Simulation summary

InGaSe3 in Cc by r²SCAN (remark: doubtful) → harmonic mean of the directional hole effective masses 0.469 m_0
Cu4Cd2SiGeS8 in Pm by PBEsol+D3(BJ) → harmonic mean of the directional hole effective masses 0.446 m_0